We ran r²SCAN ΔSCF on N on O's site next to interstitial Li in wurtzite ZnO (P63mc) (charge 0, atom: N with 1 Li at 1.93 Å and 4 Zn at 1.94 to 1.96 Å, part of the defect) (remark: such values missed their lab check) and found that its N 1s core-level binding energy shift relative to substitutional N on the O site in charge state -1 is 0.77 eV, its initial-state contribution to the N 1s core-level shift relative to substitutional N on the O site in charge state -1 is 0.68 eV and its core-hole screening contribution to the N 1s binding-energy shift with respect to substitutional N_O with charge -1 is 0.09 eV.